DFT results

- AuKTe in Pmma: BEEF-vdW formation energy -0.7 eV/atom
- Ba$_2$Si$_2$HF in R3m: r2SCAN net magnetic moment 0.0 μB/atom
- Ni$_2$Ac$_2$I in R$\bar{3}$m: PBEsol resistivity at 300 K of a square wire 8 nm wide 70.7 μΩ cm
- In$_2$Zn$_3$Te$_6$ in R3: HSE06+D3 volume 30 Å³/atom
- Mn3WO6 in R3: r²SCAN+U theoretical band gap 2.2 eV
- TiCaN$_2$ in P4/nmm: r2SCAN formation energy -1.6 eV/atom
- Ta$_2$Si$_2$N$_5$ in P$\bar{6}$m2: r²SCAN+rVV10 least plasma energy over polarisations 0.30 eV, share of sunlight that a flat surface absorbs 75 %, plasmonic quality −ε1/ε2 at 633 nm 0.00, reflectance at 633 nm 22 %
- Pd$_4$Nb$_5$As$_4$ in I4/m: r2SCAN density 9.39 g/cm³, energy above competing phases 77 meV/atom, cohesive energy 5.19 eV/atom, states at Fermi level 0.41 per eV per atom